1. single-layer MoSi2N4 supported on ZrSiS: r2SCAN+rVV10 with HSE06 band edges (remark: this method failed a lab check: a barrier's change between two contacts, against spectra) Φ_Bn 1.266 eV, Φ_Bp 1.111 eV
2. CaxPb1−xZrO3 (x = 0.5)/SrZrxSn1−xO3 (x = 0.75) on a (001) Ca0.5Pb0.5ZrO3 substrate: a dielectric-dependent hybrid + spin-orbit coupling (remark: this method failed a lab check: barrier for electrons) conduction-band offset (SrZr0.75Sn0.25O3 minus Ca0.5Pb0.5ZrO3) 0.431 eV
3. Al0.875Ga0.125P/In0.5625Ga0.4375P on GaAs(001): HSE06 + spin-orbit coupling conduction-band offset (In0.5625Ga0.4375P minus Al0.875Ga0.125P) 0.341 eV, valence-band offset (Al0.875Ga0.125P minus In0.5625Ga0.4375P) -0.366 eV, calculated bandgap of Al0.875Ga0.125P 1.860 eV, calculated bandgap of In0.5625Ga0.4375P 1.835 eV
4. Cu2As/Ge(110) Schottky junction: r2SCAN interface energy 0.55 J/m²
5. P-1 HfZrO4(101) [baddeleyite (-101)] on Pnna BiTaO4(110): r2SCAN+rVV10 with HSE06 band edges valence-band offset (HfZrO4 minus BiTaO4) 0.00 eV, conduction-band offset (HfZrO4 minus BiTaO4) 1.15 eV
6. monoclinic ZrTe3(001)/cubic FeS2(100) Schottky contact: r2SCAN+rVV10 with HSE06 band edges (remark: this method failed a lab check: a barrier's change between two metals on one substrate) Φ_Bn 0.92 eV, Φ_Bp 1.31 eV
7. CoAl(110)/LaScO3(100): r2SCAN+rVV10 with HSE06 band edges Φ_Bn 2.53 eV
8. monoclinic Cu6Sn5(100)/cubic NaBr(110): r2SCAN+rVV10 minimum distance across the interface d_min 2.54 angstrom, interfacial dipole shift 0.99 eV